Calculated properties

According to PBE+D3, rutile magnesium fluoride (space group P4_2/mnm) (remark: the highest of several in any direction) has a longitudinal optical phonon frequency at the Γ point of 601 cm-1.
At the PBE0 level, potassium lead chloride (space group P2_1/c) (remark: it relaxed far from the starting structure; the highest of several in any direction) shows a longitudinal optical phonon frequency at the Γ point of 228 cm-1.
According to r²SCAN+D4, C12A7 (space group I-4) (remark: the highest of several in any direction) has a longitudinal optical phonon frequency at the Γ point of 941 cm-1.
According to BLYP, zinc chromite (space group Fd-3m) (remark: the highest of several) has a longitudinal optical phonon frequency at the Γ point of 627 cm-1.
According to PBEsol+U, on the crystal relaxed again in that, perovskite potassium cobalt fluoride (space group Pm-3m) (remark: the highest of several) has a longitudinal optical phonon frequency at the Γ point of 513 cm-1.
According to r²SCAN, rock-salt EuSe (space group Fm-3m) (remark: the same as its TO mode, since it is a metal in this method) has a longitudinal optical phonon frequency at the Γ point of 134 cm-1. When it is measured, the zone-centre LO phonon is 182 cm⁻¹ (face centered cubic).
At the PBE0 level, Li2GeO3 (space group Cmc21) (remark: the highest of several in any direction) shows a longitudinal optical phonon frequency at the Γ point of 913 cm-1.
At the r²SCAN+D4 level, cubic silicon pyrophosphate (space group Pa-3) (remark: the highest of several) shows a longitudinal optical phonon frequency at the Γ point of 1353 cm-1.
According to LDA, perovskite KMgF3 (space group Pm-3m) (remark: the highest of several) has a longitudinal optical phonon frequency at the Γ point of 595 cm-1.
At the revPBE+D3 level, chalcopyrite-type zinc germanium phosphide (remark: the highest of several in any direction) shows a longitudinal optical phonon frequency at the Γ point of 411 cm-1.
According to rVV10, rock-salt ytterbium monosulfide (remark: the same as its TO mode, since it is a metal in this method) has a longitudinal optical phonon frequency at the Γ point of 217 cm-1. In the lab, YbS (Fm-3m) shows a zone-centre LO phonon of 276 cm⁻¹ (77 K, IR).
According to r²SCANh, powellite (calcium molybdate) (remark: the highest of several in any direction) has a longitudinal optical phonon frequency at the Γ point of 937 cm-1.
At the vdW-DF2 level, rock-salt EuS (space group Fm-3m) (remark: the same as its TO mode, since it is a metal in this method) shows a longitudinal optical phonon frequency at the Γ point of 176 cm-1. When it is measured, the zone-centre LO phonon is 266 cm⁻¹ (300 K).
According to PBE+D3, rutile zinc fluoride (remark: the highest of several in any direction) has a longitudinal optical phonon frequency at the Γ point of 480 cm-1.
According to RPBE, tetragonal BiOI (space group P4/nmm) (remark: it relaxed far from the starting structure; the highest of several in any direction) has a longitudinal optical phonon frequency at the Γ point of 452 cm-1.
According to GGA-PBE, α-molybdenum trioxide (space group Pnma) (remark: it relaxed far from the starting structure; the highest of several in any direction) has a longitudinal optical phonon frequency at the Γ point of 1024 cm-1.
According to r²SCANh, potassium thioantimonate (space group Cmc2_1) (remark: the highest of several in any direction) has a longitudinal optical phonon frequency at the Γ point of 397 cm-1.
According to r²SCAN, calcium tungstate (space group I4_1/a) (remark: the highest of several in any direction) has a longitudinal optical phonon frequency at the Γ point of 912 cm-1.
At the HSE level, xenotime erbium phosphate (remark: the highest of several in any direction) shows a longitudinal optical phonon frequency at the Γ point of 1208 cm-1.
At the r²SCAN+D3 level, spinel zinc manganite (remark: the highest of several in any direction; with HSE06's ε∞) shows a longitudinal optical phonon frequency at the Γ point of 741 cm-1.
According to r²SCAN+D4, ZnCo2O4 (space group Fd-3m) (remark: the highest of several) has a longitudinal optical phonon frequency at the Γ point of 705 cm-1.
According to GGA-PBEsol, spinel zinc gallate (space group Fd-3m) (remark: the highest of several) has a longitudinal optical phonon frequency at the Γ point of 644 cm-1.
According to revPBE, trigonal lithium hexafluorozirconate (remark: the highest of several in any direction) has a longitudinal optical phonon frequency at the Γ point of 580 cm-1.
According to r²SCAN+D4, monoclinic GaTe (space group C2/m) (remark: the highest of several in any direction) has a longitudinal optical phonon frequency at the Γ point of 277 cm-1.
At the r²SCAN+rVV10 level, alpha-KHF2 (space group I4/mcm) (remark: the highest of several in any direction) shows a longitudinal optical phonon frequency at the Γ point of 1714 cm-1.
According to HSE06+D3, scheelite SrWO4 (space group I41/a) (remark: the highest of several in any direction) has a longitudinal optical phonon frequency at the Γ point of 931 cm-1.
At the RPBE level, tungsten oxytetrachloride (space group I4) (remark: the highest of several in any direction) shows a longitudinal optical phonon frequency at the Γ point of 1009 cm-1.
At the HSE06+D3 level, K2SO4 (space group Pnma) (remark: the highest of several in any direction) shows a longitudinal optical phonon frequency at the Γ point of 1230 cm-1.
At the PBE0 level, stibnite antimony trisulfide (space group Pnma) (remark: the highest of several in any direction) shows a longitudinal optical phonon frequency at the Γ point of 367 cm-1.
According to r²SCAN+rVV10, EuF2 (space group Fm-3m) (remark: the same as its TO mode, since it is a metal in this method) has a longitudinal optical phonon frequency at the Γ point of 195 cm-1. As measured, EuF2 (Fm-3m) has a zone-centre LO phonon of 347 cm⁻¹ (fluorite, 298 K).
At the r²SCAN+D4 level, 1T-zirconium disulfide (remark: the highest of several in any direction) shows a longitudinal optical phonon frequency at the Γ point of 349 cm-1.
At the HSE level, tetragonal BiOCl (space group P4/nmm) (remark: the highest of several in any direction) shows a longitudinal optical phonon frequency at the Γ point of 554 cm-1.